Simulation summary

Compound  Space group  Theory  Energy of the ⁴T2 crystal-field band of trivalent chromium [eV]  Energy of the ⁴T1(F) ligand-field band of trivalent chromium [eV]
monoclinic ReMoAlO₈  Cm  NEVPT2  1.96  2.95
α-GaF₃  -  NEVPT2  1.91  2.92